crystal	space group	theory	result
VCo2Si6	P-3m1	MACE-MPA-0 (machine-learned potential)	G_Hill 61.55 GPa; Hill-averaged Young's modulus 160.1 GPa; C11 229.7 GPa; C12 111.1 GPa; C13 91.43 GPa; C33 174.2 GPa
half-Heusler GdNiBi	-	r²SCAN	G_Hill 51.21 GPa; Hill-averaged Young's modulus 127.4 GPa; C11 176.5 GPa; C12 36.24 GPa; C44 41.40 GPa; maximum site-projected spin moment 6.841 Bohr magnetons
Ga6ScInN8	#166	SevenNet-0+D3(BJ) (machine-learned potential)	G_Hill 84.42 GPa; Hill-averaged Young's modulus 222.7 GPa; C11 341.2 GPa; C12 145.9 GPa; C13 113.7 GPa; C33 419.5 GPa
ScAl5N6	#146	PBE	G_Hill 96.73 GPa; Hill-averaged Young's modulus 245.9 GPa; C11 327.8 GPa; C12 137.3 GPa; C13 112.0 GPa